Calculated properties

* Pt(001)/P4mm-PbTiO$_3$(001)/Pt(001) junction in short circuit, 17 cation planes thick, ending in PbO, fcc Pt strained to fit the film, abrupt single-domain model, with La in place of all the outermost cations at its top interface, polarized toward the top interface, planes counted from the interface that the polarization points away from: r2SCAN+rVV10 (remark: not checked against measurements) out-of-plane polar cation-anion offset in cation plane 1 0.34 Å, out-of-plane polar cation-anion offset in cation plane 2 0.18 Å, out-of-plane polar cation-anion offset in cation plane 3 0.26 Å, out-of-plane polar cation-anion offset in cation plane 4 0.21 Å, out-of-plane polar cation-anion offset in cation plane 5 0.26 Å, out-of-plane polar cation-anion offset in cation plane 6 0.21 Å
* wurtzite-phase Zn$_{0.67}$Mg$_{0.33}$O(0001) layer between two aluminum (111) contacts held at the same potential, 8 cation planes thick, ordered alloy with zigzag chains of the rarer cation, fcc Al strained to fit the film, single domain, planes counted from the interface that the polarization points away from: r2SCAN+rVV10 (remark: not checked against measurements; an electrode reconstructed; an interface reacted) out-of-plane polar cation-anion offset in cation plane 1 2.65 Å, out-of-plane polar cation-anion offset in cation plane 2 0.60 Å, out-of-plane polar cation-anion offset in cation plane 3 0.61 Å, out-of-plane polar cation-anion offset in cation plane 4 0.61 Å, out-of-plane polar cation-anion offset in cation plane 5 0.61 Å, out-of-plane polar cation-anion offset in cation plane 6 0.60 Å
* Pd(001)/P4mm-KNbO$_3$(001)/Pd(001) junction in short circuit, 16 cation planes thick, ending in NbO2 below and KO above, fcc Pd strained to fit the film, abrupt single-domain model, polarized toward the top interface, reached by spontaneous reversal from the opposite polarity, planes counted from the interface that the polarization points away from: r2SCAN+rVV10 (remark: not checked against measurements) out-of-plane polar cation-anion offset in cation plane 1 0.09 Å, out-of-plane polar cation-anion offset in cation plane 2 0.13 Å, out-of-plane polar cation-anion offset in cation plane 3 0.17 Å, out-of-plane polar cation-anion offset in cation plane 4 0.12 Å, out-of-plane polar cation-anion offset in cation plane 5 0.17 Å, out-of-plane polar cation-anion offset in cation plane 6 0.12 Å
* wurtzite-phase Al$_{0.67}$Sc$_{0.33}$N(0001) layer between two platinum (111) contacts held at the same potential, 8 cation planes thick, ordered alloy with zigzag chains of the rarer cation, at -1% biaxial strain, fcc Pt strained to fit the film, abrupt single-domain model, planes counted from the interface that the polarization points away from: r2SCAN+rVV10 (remark: not checked against measurements) out-of-plane polar cation-anion offset in cation plane 1 0.45 Å, out-of-plane polar cation-anion offset in cation plane 2 0.55 Å, out-of-plane polar cation-anion offset in cation plane 3 0.55 Å, out-of-plane polar cation-anion offset in cation plane 4 0.55 Å, out-of-plane polar cation-anion offset in cation plane 5 0.55 Å, out-of-plane polar cation-anion offset in cation plane 6 0.54 Å